Relaxed structures from a DFT study of the etch step (*CH2)SiF3 + HCl(g) → *CH3 + SiClF3(g) (HCl breaking the last Si-C back bond) on α-cristobalite SiO2(101) with 4.9 single silanols per nm²

They can include metastable forms, forms that only their symmetry keeps from distorting, and reference structures, such as a clean host or a free molecule. Many lattices were held, and may come from another functional. Learned potentials proposed many of the starting structures, and made any amorphous part.

A slab (1 C, 1 Cl, 3 F, 18 H, 63 O and 33 Si atoms), relaxed in r2SCAN+rVV10 with the first 40 atoms held:
119
Lattice="12.8567 0 0 -2.0524 12.6918 0 0 0 25" pbc="T T F"
H 7.08 2.814 6
H 3.353 5.987 6
H -0.375 9.16 6
H 8.755 12.333 6
H 1.73 0.184 6.474
H 10.859 3.357 6.474
H 7.132 6.53 6.474
H 3.405 9.703 6.474
O 5.86 1.102 7.332
O 2.133 4.275 7.332
O 11.262 7.448 7.332
O 7.535 10.621 7.332
Si 6.589 2.542 7.355
Si 2.862 5.715 7.355
Si -0.866 8.888 7.355
Si 8.264 12.061 7.355
Si 2.254 0.295 7.843
O 9.267 0.518 7.774
Si 11.383 3.467 7.843
O 5.539 3.691 7.774
Si 7.656 6.64 7.843
O 1.812 6.864 7.774
Si 3.929 9.813 7.843
O 10.941 10.037 7.774
O 0 2.816 7.898
O 9.129 5.989 7.898
O 5.402 9.162 7.898
O 1.675 12.335 7.898
Si 5.232 0.017 8.345
O 2.383 1.84 8.29
Si 1.505 3.19 8.345
O 11.512 5.013 8.29
Si 10.634 6.363 8.345
O 7.785 8.186 8.29
Si 6.907 9.536 8.345
O 4.058 11.358 8.29
O 7.806 2.577 8.414
O 4.078 5.75 8.414
O 0.351 8.923 8.414
O 9.481 12.096 8.414
Si 9.111 1.723 8.847
O 10.409 2.681 8.865
Si 5.379 4.892 8.852
O 6.679 5.851 8.866
Si 1.65 8.064 8.851
O 2.953 9.021 8.868
Si 10.778 11.237 8.852
O -0.772 12.189 8.868
O 5.236 0.626 9.843
O 1.534 3.842 9.818
O 10.668 7.018 9.817
O 6.899 10.174 9.832
O 8.952 1.147 10.346
O 5.199 4.305 10.348
O 1.454 7.464 10.338
O 10.547 10.66 10.342
O 0.152 2.131 11.237
O 9.191 5.355 11.202
Si 4.598 0.42 11.312
Si 0.881 3.577 11.264
Si 9.988 6.763 11.251
O 5.462 8.542 11.301
Si 6.259 9.955 11.294
O 1.736 11.71 11.345
O 3.602 1.648 11.642
O -0.174 4.754 11.602
O 8.97 7.97 11.587
O 5.258 11.163 11.672
Si 9.462 1.39 11.865
Si 5.697 4.519 11.875
Si 1.927 7.661 11.873
Si 11.071 10.832 11.865
O -0.323 10.172 12.017
O 10.923 0.761 12.125
O 7.167 3.906 12.118
O 3.401 7.04 12.112
O 9.582 2.959 12.223
O 5.819 6.096 12.221
O 2.061 9.226 12.245
O -1.632 12.39 12.263
O 5.782 0.453 12.417
Si 12.479 1.097 12.378
O 2.046 3.641 12.383
Si 8.71 4.31 12.352
O 11.143 6.762 12.384
Si 4.939 7.436 12.361
O 7.441 9.965 12.398
Si 1.198 10.588 12.382
Si -0.4 5.887 12.741
Si 8.749 9.08 12.747
O 8.402 0.639 12.819
Si 3.363 2.786 12.775
O 4.649 3.767 12.849
O 0.879 6.876 12.822
O 10.032 10.06 12.841
Si 5.081 12.328 12.797
O -0.143 1.776 13.839
O 8.928 5.007 13.809
O 5.091 8.036 13.882
O 1.375 11.2 13.873
H 0.764 1.737 14.18
O 2.981 2.134 14.209
H 9.826 4.943 14.169
O -0.763 5.182 14.164
H 5.994 8.141 14.22
O 8.376 8.349 14.155
H 8.738 7.467 14.31
H -0.346 4.335 14.364
H 4.166 10.835 14.497
C 4.911 11.639 14.5
H 3.601 1.536 14.648
H 1.561 10.563 14.575
H 5.871 11.195 14.791
H 3.737 8.421 14.929
F 4.954 0.589 15.61
F 7.317 1.485 15.696
Cl 2.719 8.723 15.704
Si 6.476 0.155 15.772
F 4.561 12.284 17.235

A slab (1 C, 1 Cl, 3 F, 18 H, 63 O and 33 Si atoms), relaxed in r2SCAN+rVV10 with the first 40 atoms held:
119
Lattice="12.8567 0 0 -2.0524 12.6918 0 0 0 25" pbc="T T F"
H 7.08 2.814 6
H 3.353 5.987 6
H -0.375 9.16 6
H 8.755 12.333 6
H 1.73 0.184 6.474
H 10.859 3.357 6.474
H 7.132 6.53 6.474
H 3.405 9.703 6.474
O 5.86 1.102 7.332
O 2.133 4.275 7.332
O 11.262 7.448 7.332
O 7.535 10.621 7.332
Si 6.589 2.542 7.355
Si 2.862 5.715 7.355
Si -0.866 8.888 7.355
Si 8.264 12.061 7.355
Si 2.254 0.295 7.843
O 9.267 0.518 7.774
Si 11.383 3.467 7.843
O 5.539 3.691 7.774
Si 7.656 6.64 7.843
O 1.812 6.864 7.774
Si 3.929 9.813 7.843
O 10.941 10.037 7.774
O 0 2.816 7.898
O 9.129 5.989 7.898
O 5.402 9.162 7.898
O 1.675 12.335 7.898
Si 5.232 0.017 8.345
O 2.383 1.84 8.29
Si 1.505 3.19 8.345
O 11.512 5.013 8.29
Si 10.634 6.363 8.345
O 7.785 8.186 8.29
Si 6.907 9.536 8.345
O 4.058 11.358 8.29
O 7.806 2.577 8.414
O 4.078 5.75 8.414
O 0.351 8.923 8.414
O 9.481 12.096 8.414
Si 9.11 1.722 8.849
Si 10.776 11.238 8.849
O 10.409 2.68 8.863
Si 5.379 4.891 8.852
O 6.68 5.849 8.865
Si 1.65 8.065 8.853
O 2.953 9.021 8.868
O -0.772 12.187 8.868
O 5.249 0.621 9.846
O 1.541 3.841 9.817
O 10.673 7.021 9.815
O 6.907 10.168 9.832
O 8.951 1.149 10.349
O 5.196 4.297 10.344
O 10.53 10.663 10.337
O 1.448 7.491 10.351
O 0.151 2.124 11.228
O 9.196 5.357 11.194
Si 9.993 6.765 11.249
Si 4.623 0.404 11.318
Si 0.884 3.569 11.259
O 5.46 8.549 11.309
Si 6.262 9.957 11.296
O 1.758 11.691 11.337
O 3.612 1.625 11.642
O -0.169 4.747 11.595
O 8.978 7.969 11.59
O 5.281 11.185 11.655
Si 9.449 1.392 11.872
Si 5.693 4.527 11.869
Si 1.931 7.663 11.887
Si 11.058 10.833 11.856
O -0.334 10.168 11.986
O 10.914 0.765 12.133
O 7.165 3.91 12.113
O 3.406 7.051 12.1
O 9.582 2.965 12.221
O 5.812 6.099 12.209
Si 8.707 4.315 12.342
O 2.032 9.221 12.314
O -1.637 12.389 12.263
O 5.78 0.428 12.445
Si 12.471 1.097 12.371
O 2.049 3.625 12.379
O 11.152 6.758 12.379
Si 4.942 7.45 12.388
O 7.449 9.962 12.399
Si 1.178 10.591 12.366
Si -0.395 5.876 12.736
O 8.387 0.662 12.835
Si 3.371 2.774 12.759
O 4.649 3.762 12.842
O 0.885 6.861 12.832
Si 8.753 9.077 12.752
O 10.036 10.061 12.845
Si 5.09 12.307 12.828
O -0.138 1.783 13.831
O 8.925 5.016 13.801
O 1.289 11.267 13.846
O 5.088 8.025 13.898
H 0.782 1.771 14.141
H 9.829 4.97 14.147
O 2.987 2.114 14.197
O -0.758 5.157 14.154
H 5.987 8.161 14.223
O 8.416 8.343 14.166
H -0.397 4.275 14.308
H 8.705 7.428 14.268
H 3.55 1.414 14.545
C 4.977 11.54 14.491
H 1.218 10.673 14.599
H 4.129 10.854 14.556
H 5.89 10.973 14.693
H 4.878 12.308 15.263
F 4.497 0.433 16.031
Cl 2.113 10.373 17.026
Si 2.191 12.343 17.37
F 2.892 0.151 17.975
F 3.355 12.678 18.355

A slab (1 C, 1 Cl, 3 F, 18 H, 63 O and 33 Si atoms), relaxed in r2SCAN+rVV10 with the first 40 atoms held:
119
Lattice="12.8567 0 0 -2.0524 12.6918 0 0 0 25" pbc="T T F"
H 7.08 2.814 6
H 3.353 5.987 6
H -0.375 9.16 6
H 8.755 12.333 6
H 1.73 0.184 6.474
H 10.859 3.357 6.474
H 7.132 6.53 6.474
H 3.405 9.703 6.474
O 5.86 1.102 7.332
O 2.133 4.275 7.332
O 11.262 7.448 7.332
O 7.535 10.621 7.332
Si 6.589 2.542 7.355
Si 2.862 5.715 7.355
Si -0.866 8.888 7.355
Si 8.264 12.061 7.355
Si 2.254 0.295 7.843
O 9.267 0.518 7.774
Si 11.383 3.467 7.843
O 5.539 3.691 7.774
Si 7.656 6.64 7.843
O 1.812 6.864 7.774
Si 3.929 9.813 7.843
O 10.941 10.037 7.774
O 0 2.816 7.898
O 9.129 5.989 7.898
O 5.402 9.162 7.898
O 1.675 12.335 7.898
Si 5.232 0.017 8.345
O 2.383 1.84 8.29
Si 1.505 3.19 8.345
O 11.512 5.013 8.29
Si 10.634 6.363 8.345
O 7.785 8.186 8.29
Si 6.907 9.536 8.345
O 4.058 11.358 8.29
O 7.806 2.577 8.414
O 4.078 5.75 8.414
O 0.351 8.923 8.414
O 9.481 12.096 8.414
Si 9.11 1.722 8.848
O 10.409 2.68 8.863
Si 5.379 4.892 8.852
O 6.678 5.851 8.865
Si 1.65 8.064 8.85
O 2.954 9.02 8.868
Si 10.777 11.237 8.852
O -0.773 12.188 8.867
O 5.236 0.628 9.842
O 1.536 3.845 9.816
O 10.671 7.022 9.815
O 6.901 10.17 9.832
O 8.951 1.15 10.348
O 5.2 4.309 10.349
O 1.452 7.464 10.337
O 10.544 10.659 10.341
O 0.151 2.134 11.233
O 9.185 5.366 11.195
Si 9.988 6.771 11.248
Si 4.598 0.427 11.311
Si 0.882 3.58 11.262
O 5.451 8.559 11.315
Si 6.26 9.965 11.296
O 1.733 11.718 11.348
O 3.603 1.657 11.636
O -0.173 4.758 11.596
O 8.972 7.979 11.583
O 5.27 11.186 11.659
Si 9.46 1.402 11.867
Si 5.694 4.53 11.877
Si 1.922 7.665 11.872
Si 11.069 10.835 11.864
O -0.323 10.178 12.012
O 10.92 0.772 12.127
O 7.166 3.919 12.125
O 3.397 7.044 12.11
O 9.582 2.973 12.216
O 5.815 6.107 12.222
O 2.059 9.23 12.241
Si 8.71 4.324 12.349
O -1.636 12.394 12.259
O 5.781 0.461 12.416
Si 12.478 1.103 12.376
O 2.046 3.646 12.382
O 11.142 6.764 12.382
Si 4.931 7.445 12.368
O 7.441 9.969 12.401
Si 1.196 10.593 12.381
Si -0.401 5.888 12.738
Si 8.75 9.083 12.748
O 8.397 0.66 12.826
Si 3.363 2.791 12.774
O 0.875 6.88 12.822
O 10.033 10.064 12.843
Si 5.082 12.34 12.794
O 4.647 3.776 12.85
O -0.138 1.786 13.834
O 8.937 5.024 13.804
O 5.068 8.041 13.893
O 1.371 11.202 13.873
H 0.769 1.742 14.176
O 2.981 2.134 14.205
H 9.836 4.959 14.16
O -0.763 5.175 14.157
H 5.965 8.159 14.24
O 8.383 8.347 14.154
H -0.36 4.319 14.345
H 8.733 7.458 14.296
H 4.186 10.795 14.445
C 4.911 11.616 14.481
H 3.602 1.534 14.64
H 1.551 10.562 14.576
H 5.88 11.187 14.77
H 3.695 8.418 14.945
F 4.95 0.579 15.582
Cl 2.676 8.726 15.714
Si 6.44 0.066 15.796
F 7.337 1.358 15.864
F 4.416 12.084 17.218

A slab (1 C, 1 Cl, 3 F, 18 H, 63 O and 33 Si atoms), relaxed in r2SCAN+rVV10 with the first 40 atoms held:
119
Lattice="12.8567 0 0 -2.0524 12.6918 0 0 0 25" pbc="T T F"
H 7.08 2.814 6
H 3.353 5.987 6
H -0.375 9.16 6
H 8.755 12.333 6
H 1.73 0.184 6.474
H 10.859 3.357 6.474
H 7.132 6.53 6.474
H 3.405 9.703 6.474
O 5.86 1.102 7.332
O 2.133 4.275 7.332
O 11.262 7.448 7.332
O 7.535 10.621 7.332
Si 6.589 2.542 7.355
Si 2.862 5.715 7.355
Si -0.866 8.888 7.355
Si 8.264 12.061 7.355
Si 2.254 0.295 7.843
O 9.267 0.518 7.774
Si 11.383 3.467 7.843
O 5.539 3.691 7.774
Si 7.656 6.64 7.843
O 1.812 6.864 7.774
Si 3.929 9.813 7.843
O 10.941 10.037 7.774
O 0 2.816 7.898
O 9.129 5.989 7.898
O 5.402 9.162 7.898
O 1.675 12.335 7.898
Si 5.232 0.017 8.345
O 2.383 1.84 8.29
Si 1.505 3.19 8.345
O 11.512 5.013 8.29
Si 10.634 6.363 8.345
O 7.785 8.186 8.29
Si 6.907 9.536 8.345
O 4.058 11.358 8.29
O 7.806 2.577 8.414
O 4.078 5.75 8.414
O 0.351 8.923 8.414
O 9.481 12.096 8.414
Si 1.643 8.063 8.848
Si 10.779 11.239 8.846
Si 9.109 1.722 8.854
O 10.41 2.677 8.863
Si 5.378 4.894 8.857
O 6.682 5.848 8.864
O 2.953 9.014 8.869
O -0.771 12.189 8.868
O 5.239 0.626 9.842
O 1.544 3.845 9.815
O 10.702 7.017 9.812
O 6.924 10.129 9.854
O 1.373 7.476 10.326
O 10.552 10.661 10.336
O 8.948 1.168 10.363
O 5.199 4.338 10.365
O 0.178 2.101 11.21
O 9.237 5.319 11.169
Si 10.028 6.729 11.236
Si 4.637 0.389 11.321
Si 0.9 3.551 11.257
O 5.474 8.5 11.33
Si 6.292 9.893 11.324
O 1.82 11.651 11.35
O -0.171 4.709 11.609
O 8.997 7.927 11.564
O 3.61 1.585 11.674
O 5.328 11.134 11.688
Si 1.918 7.616 11.841
Si 11.095 10.831 11.849
Si 9.465 1.388 11.886
Si 5.69 4.534 11.9
O 3.388 6.967 11.918
O -0.301 10.165 11.99
O 10.936 0.768 12.114
O 7.174 3.934 12.112
O 9.571 2.952 12.282
Si 8.717 4.319 12.343
O 5.788 6.091 12.329
O 2.055 9.167 12.279
O -1.619 12.381 12.271
O 5.834 0.428 12.405
Si 12.493 1.092 12.365
O 2.065 3.604 12.372
O 11.172 6.734 12.378
Si 4.866 7.422 12.386
O 7.469 9.861 12.449
Si 1.224 10.549 12.37
Si -0.383 5.844 12.746
Si 8.821 9.026 12.732
Si 3.375 2.749 12.783
O 4.667 3.719 12.85
O 0.905 6.82 12.825
O 10.065 10.048 12.826
Si 5.116 12.289 12.814
O 8.43 0.613 12.85
O -0.122 1.791 13.817
O 8.937 5.089 13.772
O 4.735 8.063 13.857
O 1.37 11.208 13.852
H 8.748 7.252 14.106
H 0.786 1.757 14.156
O 2.977 2.125 14.226
H 9.82 4.992 14.16
O -0.757 5.14 14.166
O 8.681 8.221 14.157
H -0.386 4.267 14.34
H 4.137 10.753 14.399
H 5.431 8.108 14.528
C 4.893 11.546 14.483
H 1.078 10.69 14.606
H 3.625 1.579 14.689
H 5.828 11.053 14.781
H 7.665 8.573 15.406
F 5.118 0.765 15.498
Si 4.402 12.657 15.831
F 7.545 1.056 16.144
Cl 6.708 8.76 16.306
F 4.099 11.885 17.17

A slab (1 C, 1 Cl, 3 F, 18 H, 63 O and 33 Si atoms), relaxed in r2SCAN+rVV10 with the first 40 atoms held:
119
Lattice="12.8567 0 0 -2.0524 12.6918 0 0 0 25" pbc="T T F"
H 7.08 2.814 6
H 3.353 5.987 6
H -0.375 9.16 6
H 8.755 12.333 6
H 1.73 0.184 6.474
H 10.859 3.357 6.474
H 7.132 6.53 6.474
H 3.405 9.703 6.474
O 5.86 1.102 7.332
O 2.133 4.275 7.332
O 11.262 7.448 7.332
O 7.535 10.621 7.332
Si 6.589 2.542 7.355
Si 2.862 5.715 7.355
Si -0.866 8.888 7.355
Si 8.264 12.061 7.355
Si 2.254 0.295 7.843
O 9.267 0.518 7.774
Si 11.383 3.467 7.843
O 5.539 3.691 7.774
Si 7.656 6.64 7.843
O 1.812 6.864 7.774
Si 3.929 9.813 7.843
O 10.941 10.037 7.774
O 0 2.816 7.898
O 9.129 5.989 7.898
O 5.402 9.162 7.898
O 1.675 12.335 7.898
Si 5.232 0.017 8.345
O 2.383 1.84 8.29
Si 1.505 3.19 8.345
O 11.512 5.013 8.29
Si 10.634 6.363 8.345
O 7.785 8.186 8.29
Si 6.907 9.536 8.345
O 4.058 11.358 8.29
O 7.806 2.577 8.414
O 4.078 5.75 8.414
O 0.351 8.923 8.414
O 9.481 12.096 8.414
Si 9.11 1.723 8.845
O 10.409 2.68 8.863
Si 5.379 4.891 8.852
O 6.678 5.851 8.865
Si 1.65 8.064 8.852
O 2.953 9.02 8.868
Si 10.778 11.237 8.854
O -0.772 12.189 8.866
O 5.257 0.622 9.843
O 1.535 3.838 9.821
O 10.664 7.021 9.816
O 6.892 10.173 9.83
O 8.942 1.149 10.342
O 5.193 4.303 10.346
O 1.454 7.474 10.344
O 10.552 10.67 10.35
O 0.132 2.136 11.234
O 9.163 5.38 11.198
Si 4.599 0.409 11.299
Si 0.873 3.576 11.264
Si 9.976 6.779 11.25
O 5.43 8.558 11.303
Si 6.244 9.963 11.289
O 1.72 11.708 11.316
O 3.599 1.643 11.602
O -0.173 4.761 11.597
O 8.97 7.992 11.588
O 5.259 11.188 11.659
Si 9.44 1.412 11.86
Si 5.68 4.522 11.876
Si 1.912 7.673 11.884
Si 11.054 10.848 11.881
O 10.895 0.774 12.125
O 7.152 3.916 12.127
O 3.386 7.056 12.134
O -0.335 10.201 12.052
O 9.574 2.984 12.2
O 5.795 6.1 12.217
Si 8.695 4.329 12.347
O 2.041 9.238 12.262
O -1.656 12.408 12.28
O 5.749 0.43 12.439
Si 12.448 1.113 12.381
O 2.037 3.627 12.388
O 11.132 6.761 12.382
Si 4.927 7.447 12.368
O 7.42 9.962 12.394
Si 1.193 10.608 12.382
Si 3.357 2.762 12.748
Si -0.411 5.887 12.74
O 8.358 0.691 12.812
O 4.628 3.76 12.841
O 0.862 6.884 12.826
Si 8.732 9.093 12.757
O 10.016 10.072 12.849
Si 5.07 12.332 12.806
O -0.181 1.815 13.834
O 8.92 5.016 13.807
O 5.104 8.042 13.89
O 1.401 11.259 13.86
H 0.72 1.764 14.186
O 3 2.042 14.165
H 9.819 4.952 14.165
O -0.771 5.168 14.156
H 6.013 8.104 14.225
O 8.353 8.344 14.153
H -0.4 4.293 14.321
H 8.733 7.471 14.311
H 3.432 1.203 14.361
H 4.84 10.523 14.434
C 4.991 11.606 14.504
H 1.653 10.63 14.552
F 7.812 11.533 14.844
H 3.709 8.444 14.952
H 4.115 12.003 15.032
Si 6.458 11.941 15.543
Cl 2.681 8.764 15.698
F 8.61 0.778 15.917
F 6.393 11.139 16.901

A slab (1 C, 1 Cl, 3 F, 18 H, 63 O and 33 Si atoms), relaxed in r2SCAN+rVV10 with the first 40 atoms held:
119
Lattice="12.8567 0 0 -2.0524 12.6918 0 0 0 25" pbc="T T F"
H 7.08 2.814 6
H 3.353 5.987 6
H -0.375 9.16 6
H 8.755 12.333 6
H 1.73 0.184 6.474
H 10.859 3.357 6.474
H 7.132 6.53 6.474
H 3.405 9.703 6.474
O 5.86 1.102 7.332
O 2.133 4.275 7.332
O 11.262 7.448 7.332
O 7.535 10.621 7.332
Si 6.589 2.542 7.355
Si 2.862 5.715 7.355
Si -0.866 8.888 7.355
Si 8.264 12.061 7.355
Si 2.254 0.295 7.843
O 9.267 0.518 7.774
Si 11.383 3.467 7.843
O 5.539 3.691 7.774
Si 7.656 6.64 7.843
O 1.812 6.864 7.774
Si 3.929 9.813 7.843
O 10.941 10.037 7.774
O 0 2.816 7.898
O 9.129 5.989 7.898
O 5.402 9.162 7.898
O 1.675 12.335 7.898
Si 5.232 0.017 8.345
O 2.383 1.84 8.29
Si 1.505 3.19 8.345
O 11.512 5.013 8.29
Si 10.634 6.363 8.345
O 7.785 8.186 8.29
Si 6.907 9.536 8.345
O 4.058 11.358 8.29
O 7.806 2.577 8.414
O 4.078 5.75 8.414
O 0.351 8.923 8.414
O 9.481 12.096 8.414
Si 9.11 1.722 8.849
O 10.409 2.68 8.864
Si 5.379 4.891 8.851
O 6.678 5.851 8.865
Si 1.65 8.064 8.851
O 2.954 9.02 8.868
Si 10.778 11.237 8.852
O -0.772 12.188 8.867
O 5.234 0.629 9.841
O 1.536 3.845 9.816
O 10.672 7.02 9.816
O 6.903 10.171 9.832
O 5.2 4.302 10.346
O 1.451 7.466 10.338
O 10.546 10.662 10.343
O 8.949 1.153 10.35
O 0.154 2.129 11.23
O 9.188 5.36 11.195
Si 9.989 6.766 11.248
Si 4.599 0.424 11.312
Si 0.881 3.577 11.26
O 5.452 8.554 11.306
Si 6.261 9.961 11.295
O 1.742 11.712 11.348
O 3.6 1.65 11.643
O -0.177 4.752 11.595
O 8.972 7.973 11.582
O 5.27 11.18 11.662
Si 9.459 1.399 11.869
Si 5.695 4.524 11.873
Si 1.922 7.661 11.874
Si 11.069 10.835 11.866
O -0.322 10.18 12.016
O 10.921 0.77 12.125
O 7.166 3.913 12.122
O 3.398 7.042 12.11
O 9.581 2.968 12.226
O 5.817 6.102 12.212
Si 8.708 4.32 12.35
O 2.055 9.225 12.25
O -1.637 12.393 12.268
O 5.786 0.462 12.413
Si 12.477 1.103 12.375
O 2.044 3.643 12.38
O 11.142 6.761 12.383
Si 4.934 7.44 12.36
O 7.441 9.962 12.402
Si 1.198 10.591 12.384
Si -0.402 5.882 12.738
Si 8.751 9.077 12.747
O 8.4 0.652 12.829
Si 3.361 2.79 12.775
O 4.647 3.773 12.847
O 0.876 6.872 12.821
O 10.033 10.059 12.842
Si 5.082 12.336 12.795
O -0.141 1.794 13.831
O 8.93 5.025 13.803
O 5.084 8.031 13.885
O 1.375 11.207 13.874
H 0.766 1.753 14.174
O 2.978 2.141 14.21
H 9.827 4.957 14.164
O -0.761 5.168 14.157
H 5.985 8.135 14.225
O 8.387 8.337 14.152
H -0.372 4.303 14.333
H 8.729 7.444 14.284
H 4.132 10.829 14.447
C 4.897 11.615 14.482
H 1.526 10.567 14.583
H 3.608 1.557 14.652
H 5.845 11.138 14.764
H 3.723 8.412 14.938
F 5.017 0.669 15.579
Cl 2.705 8.715 15.71
Si 6.481 0.086 15.799
F 7.443 1.331 15.873
F 4.413 12.106 17.222

A slab (1 C, 18 H, 63 O and 32 Si atoms), relaxed in r2SCAN+rVV10 with the first 40 atoms held:
114
Lattice="12.8567 0 0 -2.0524 12.6918 0 0 0 25" pbc="T T F"
H 7.08 2.814 6
H 3.353 5.987 6
H -0.375 9.16 6
H 8.755 12.333 6
H 1.73 0.184 6.474
H 10.859 3.357 6.474
H 7.132 6.53 6.474
H 3.405 9.703 6.474
O 5.86 1.102 7.332
O 2.133 4.275 7.332
O 11.262 7.448 7.332
O 7.535 10.621 7.332
Si 6.589 2.542 7.355
Si 2.862 5.715 7.355
Si -0.866 8.888 7.355
Si 8.264 12.061 7.355
Si 2.254 0.294 7.843
O 9.266 0.518 7.774
Si 11.383 3.467 7.843
O 5.539 3.691 7.774
Si 7.656 6.64 7.843
O 1.812 6.864 7.774
Si 3.929 9.813 7.843
O 10.942 10.037 7.774
O 0 2.816 7.898
O 9.129 5.989 7.898
O 5.402 9.162 7.898
O 1.675 12.335 7.898
Si 5.232 0.017 8.345
O 2.383 1.84 8.29
Si 1.505 3.19 8.345
O 11.512 5.013 8.29
Si 10.634 6.363 8.345
O 7.785 8.186 8.29
Si 6.907 9.536 8.345
O 4.058 11.358 8.29
O 7.806 2.577 8.414
O 4.078 5.75 8.414
O 0.351 8.923 8.414
O 9.48 12.096 8.414
Si 10.776 11.238 8.849
Si 9.109 1.721 8.851
O 10.41 2.678 8.864
Si 5.378 4.891 8.852
O 6.679 5.849 8.866
Si 1.65 8.066 8.856
O 2.954 9.021 8.868
O -0.772 12.187 8.869
O 5.262 0.626 9.839
O 1.539 3.836 9.822
O 10.673 7.016 9.817
O 6.902 10.169 9.832
O 5.191 4.294 10.342
O 10.529 10.666 10.339
O 8.939 1.155 10.351
O 1.449 7.508 10.361
O 0.129 2.128 11.225
O 9.182 5.355 11.192
Si 9.984 6.76 11.246
Si 4.618 0.4 11.298
Si 0.877 3.565 11.262
O 5.448 8.545 11.296
Si 6.25 9.955 11.293
O 1.761 11.682 11.307
O 3.594 1.615 11.601
O -0.168 4.75 11.599
O 8.97 7.968 11.58
O 5.268 11.181 11.655
Si 9.425 1.395 11.878
Si 5.672 4.523 11.873
Si 1.918 7.683 11.903
Si 11.04 10.841 11.862
O -0.348 10.187 12.008
O 10.892 0.77 12.135
O 7.147 3.917 12.127
O 3.391 7.074 12.128
O 9.558 2.966 12.235
O 5.783 6.094 12.213
Si 8.689 4.321 12.347
O 2.009 9.24 12.342
O -1.663 12.397 12.273
O 5.762 0.429 12.436
Si 12.446 1.107 12.371
O 2.035 3.602 12.392
O 11.138 6.751 12.382
Si 4.936 7.459 12.393
O 7.435 9.954 12.398
Si 1.167 10.616 12.364
Si 3.361 2.741 12.744
Si -0.404 5.878 12.74
Si 8.739 9.069 12.747
O 8.365 0.656 12.836
O 4.626 3.744 12.835
O 0.868 6.873 12.835
O 10.019 10.06 12.845
Si 5.067 12.301 12.83
O -0.165 1.802 13.828
O 8.915 5.034 13.8
O 1.283 11.363 13.816
O 5.114 8.046 13.893
H 0.752 1.79 14.14
H 9.821 4.988 14.142
O 3.014 2.011 14.162
O -0.764 5.154 14.156
H 8.681 7.398 14.236
H 6.019 8.165 14.21
O 8.411 8.322 14.155
H 3.406 1.14 14.301
H -0.417 4.264 14.295
H 4.077 10.831 14.514
C 4.905 11.544 14.49
H 1.028 10.856 14.592
H 5.819 11.006 14.756
H 4.731 12.31 15.249

A slab (1 C, 18 H, 63 O and 32 Si atoms), relaxed in r2SCAN+rVV10 with the first 40 atoms held:
114
Lattice="12.8567 0 0 -2.0524 12.6918 0 0 0 25" pbc="T T F"
H 7.08 2.814 6
H 3.353 5.987 6
H -0.375 9.16 6
H 8.755 12.333 6
H 1.73 0.184 6.474
H 10.859 3.357 6.474
H 7.132 6.53 6.474
H 3.405 9.703 6.474
O 5.86 1.102 7.332
O 2.133 4.275 7.332
O 11.262 7.448 7.332
O 7.535 10.621 7.332
Si 6.589 2.542 7.355
Si 2.862 5.715 7.355
Si -0.866 8.888 7.355
Si 8.264 12.061 7.355
Si 2.254 0.295 7.843
O 9.267 0.518 7.774
Si 11.383 3.467 7.843
O 5.539 3.691 7.774
Si 7.656 6.64 7.843
O 1.812 6.864 7.774
Si 3.929 9.813 7.843
O 10.941 10.037 7.774
O 0 2.816 7.898
O 9.129 5.989 7.898
O 5.402 9.162 7.898
O 1.675 12.335 7.898
Si 5.232 0.017 8.345
O 2.383 1.84 8.29
Si 1.505 3.19 8.345
O 11.512 5.013 8.29
Si 10.634 6.363 8.345
O 7.785 8.186 8.29
Si 6.907 9.536 8.345
O 4.058 11.358 8.29
O 7.806 2.577 8.414
O 4.078 5.75 8.414
O 0.351 8.923 8.414
O 9.481 12.096 8.414
Si 9.109 1.722 8.85
Si 10.776 11.238 8.848
O 10.409 2.679 8.863
Si 5.379 4.89 8.853
O 6.68 5.848 8.865
Si 1.65 8.066 8.856
O 2.954 9.021 8.867
O -0.772 12.187 8.869
O 5.264 0.628 9.838
O 1.539 3.835 9.822
O 10.671 7.015 9.817
O 6.903 10.166 9.833
O 8.94 1.153 10.35
O 5.192 4.295 10.344
O 10.529 10.667 10.339
O 1.446 7.512 10.362
O 0.126 2.129 11.224
O 9.179 5.355 11.193
Si 9.982 6.76 11.246
Si 4.618 0.397 11.294
Si 0.877 3.565 11.262
O 5.451 8.541 11.299
Si 6.25 9.951 11.294
O 1.761 11.678 11.298
O 3.59 1.61 11.597
O -0.166 4.751 11.599
O 8.97 7.969 11.581
O 5.267 11.177 11.656
Si 9.423 1.393 11.877
Si 5.669 4.52 11.877
Si 1.915 7.685 11.905
Si 11.039 10.843 11.862
O -0.349 10.189 12.01
O 10.89 0.768 12.137
O 7.144 3.917 12.133
O 3.388 7.075 12.127
O 9.556 2.965 12.233
O 5.776 6.09 12.223
Si 8.688 4.32 12.349
O 2.007 9.241 12.348
O -1.663 12.399 12.272
O 5.759 0.423 12.434
Si 12.444 1.107 12.371
O 2.034 3.597 12.393
O 11.136 6.75 12.381
Si 4.932 7.458 12.396
O 7.435 9.953 12.4
Si 1.166 10.619 12.361
Si 3.359 2.732 12.743
Si -0.406 5.878 12.739
Si 8.74 9.069 12.749
O 8.362 0.655 12.834
O 4.623 3.735 12.835
O 0.865 6.874 12.837
O 10.018 10.062 12.845
Si 5.066 12.299 12.829
O -0.167 1.803 13.828
O 8.919 5.032 13.801
O 1.284 11.377 13.808
O 5.101 8.05 13.895
H 0.751 1.794 14.139
H 9.827 4.989 14.137
O 3.016 1.992 14.157
O -0.769 5.154 14.154
H 8.68 7.396 14.236
H 6.003 8.175 14.217
O 8.416 8.322 14.157
H 3.369 1.099 14.264
H -0.422 4.264 14.295
H 4.125 10.778 14.494
C 4.904 11.544 14.49
H 1.046 10.872 14.59
H 5.844 11.071 14.788
H 4.652 12.302 15.236
